Simulation summary

formula	space group	system	functional	remark	result
polar orthorhombic (Pca21) Hf0.5Zr0.5O2 with Ga on 12.5% of the cation sites and Nb on 12.5% of the cation sites	-	stress-free, one quasi-random Hf12Zr12Ga4Nb4O64 cell, single domain, axis 1 the long one and 3 along the polarization as counted from fluorite	LDA	not checked against measurements	elastic stiffness coefficient c11 (Voigt notation) 321 GPa; elastic stiffness coefficient c22 (Voigt notation) 365 GPa; elastic stiffness coefficient c33 (Voigt notation) 377 GPa; elastic stiffness coefficient c23 (Voigt notation) 129 GPa; elastic stiffness coefficient c13 (Voigt notation) 97 GPa; elastic stiffness coefficient c12 (Voigt notation) 120 GPa
amorphous indium-zinc oxide (1:3 In:Zn)	-	O atom (bonded to 1 In and 3 Zn at 2.00 to 2.16 Å), defect-free quenched configuration #1	HSE06 on r2SCAN geometries	such values missed their lab check; a learned potential made the glass; the sign means little, as η is near 1	¹⁷O quadrupolar coupling constant C_Q 2.00 MHz
NiSi2	Fm-3m	W on Si's site	LAK + defect scattering theory	not checked against measurements; the real crystal may never be dilute in its defects	residual resistivity increase per at.% of defects, dilute limit 55.5 μΩ cm per at.%
gas-phase ion-pair formation e⁻ + AlH(OtBu) → Al(OtBu)⁺ + H⁻ + e⁻	-	-	PBE0-D3(BJ)//ωB97X-D3(BJ)	not checked against measurements	0 K thermochemical limit for the reaction 9.30 eV
a 5-layer stack of WSe2 in AbA CaC BcB CaC AbA stacking	-	sites lettered from the bottom, anions in capitals	rev-vdW-DF2 with spin-orbit coupling	not checked against measurements	avg. ESP at layer 2 atoms minus avg. ESP at layer 1 atoms (bottom-up numbering) 61.3 mV; avg. ESP at layer 3 atoms minus avg. ESP at layer 2 atoms (bottom-up numbering) 51.5 mV; avg. ESP at layer 4 atoms minus avg. ESP at layer 3 atoms (bottom-up numbering) -51.5 mV; avg. ESP at layer 5 atoms minus avg. ESP at layer 4 atoms (bottom-up numbering) -61.3 mV
gallium(III) nitride	-	K_Ga, net magnetization 2 μB (q = 0), 1 μB (q = -1)	HISS	the spin is unsure; such values missed their lab check	vertical luminescence energy for conduction-band electron capture, initial defect charge 0 1.70 eV; vertical excitation energy from the defect level to the CBM, initial charge state -1 3.20 eV; classical (Franck-Condon) emission energy for radiative hole capture at charge -1 0.85 eV; vertical hole photoionization energy of the defect in charge state 0 2.36 eV
copper	Fm-3m	(111) cleavage through a layer of substitutional Sc on Cu sites, scandium sheet concentration 4.52/nm², equivalent to 1 in every 4 primitive planar cells, neutral supercell, split at an interlayer distance of 2.06 Å and then relaxed, Sc on the exposed face	r2SCAN	-	Bader charge on Sc 1.48 e; d_min(Sc-Cu) 2.633 Å; vertical position of Sc with respect to the outermost host atom (positive outward) 0.74 Å
gas-phase dissociative ionization e⁻ + CoCl2(py) → CoCl(py) + Cl⁺ + 2 e⁻	-	py: pyridine	PBE0-D3(BJ)//ωB97X-D3(BJ)	not checked against measurements	0 K thermochemical limit for the reaction 16.81 eV
dissociative electron ionisation of isolated Si(OH)2 (products: Si(OH), OH⁺, 2 e⁻)	-	-	r2SCAN-D4//ωB97X-D3(BJ)	not checked against measurements	0 K thermochemical limit for the reaction 18.20 eV
RuCpEt(CO)2 adsorbed on TiN(111), with a full layer of NH in the places of the next N	-	coverage 1.08 per nm², intact	r2SCAN+rVV10	an idealized termination	net charge of the adsorbed species by Bader partitioning -0.02 e; work function change upon adsorption 0.28 eV
gallium-doped Hf0.5Zr0.5O2 in the polar Pca2_1 phase, Ga on 6.25% of cation sites with compensating V_O on 1.56% of O sites	-	ε_biax = 0%, (001) film, one Hf15Zr15Ga2O63 SQS, monodomain, axes: 1 long, 3 along P (P = 0 in fluorite)	PBEsol	not checked against measurements	elastic stiffness coefficient c44 (Voigt notation) 70 GPa; elastic stiffness coefficient c55 (Voigt notation) 65 GPa; elastic stiffness coefficient c66 (Voigt notation) 103 GPa
tetragonal P42/nmc ZrO2 with Ta substituting 12.5% of the cation sites and N substituting 6.25% of the anion sites	-	fully relaxed, single Zr28Ta4O60N4 SQS	HSE06	the same calculation in r2SCAN+rVV10 missed its lab check	orientationally averaged static dielectric constant, clamped cell 50.7; ε_min^S (static, smallest principal value) 19.3; middle principal static relative permittivity at fixed strain 61.1; largest principal static relative permittivity ε^S 71.8